* Ir2PdZn3 (Cmmm): DFT (PBEsol) minimum optical phonon frequency ω_min at the Γ point (imaginary modes negative) 50.48 1/cm